Calculations on the (110) surface plane of Fe2Al2Ge [#139] with r²SCAN yield a work function of 4.21 eV.